Calculated properties

## thermal ALD of Ru on Ru(0001) from Ru(CO)5, then O3, then H2, doses: 10 Pa for 2 s then 100 Pa for 10 s then 100 Pa for 10 s, with 5 s purges
a mean-field microkinetic model on r2SCAN+rVV10//rev-vdW-DF2 (worse than guessing on published processes) results
remark: this model missed its lab check; the model has no sink for the precursor's carbon, so any that stays limits growth; no sign that the precursor is stable
upper bound of the ALD temperature window, 50–400 °C scan: 125 °C